When HgS (P3121) is measured, the band gap is 2.1 eV (cinnabar (alpha), direct). HgS [P3121] was studied in optB88-vdW, where its theoretical band-gap energy equals 0.00 eV.

monoclinic In5Al2N7 [C2, #5] was studied in GFN1-xTB (tight binding) (remark: without LO-TO splitting), where its maximum zone-center phonon frequency (no LO-TO splitting) equals 489 cm⁻¹.